Computed values

With rev-vdW-DF2//r2SCAN+rVV10, we obtain for the reaction Al* + 3 iPrOH(g) → Al vacancy holding 3 H + Al(OiPr)3(g) at a top Al atom (originally bonded to 3 O) on bare alpha-Al<sub>2</sub>O<sub>3</sub>(0001) (1.37 nm² slab cell) (remark: r2SCAN+rVV10 missed its lab check on which materials etch) an overall ΔE per removed atom of -0.48 eV.